Formula & Symmetry & Functional & Remark & Alloy formation enthalpy from the P21/m parent compounds PbTiO$_{3}$ and PbZrO$_{3}$ [meV atom⁻¹] \\
\hline
ordered PbZr$_{0.5}$Ti$_{0.5}$O$_{3}$ & Pm, monoclinic & DFT (LDA) & doubtful: it includes the strain energy of another functional's geometry & 58.45 \\